{"formula": "CdSeTeZn", "sg": "R3m", "xc": "PET-MAD-S 1.6 (machine-learned potential)", "volume per atom [Å³/atom]": 29}
{"formula": "Cu3Ni3Sn2", "sg": "Amm2", "case": "+1.5% biaxial strain in the (001) plane", "xc": "MACE-MPA-0 (machine-learned potential)", "volume per atom [Å³/atom]": 14}